Computed values

At the r²SCAN+rVV10 level, K₂CoS₂ (space group Ibam, no. 72) shows a ΔHf of -1.1 eV/atom.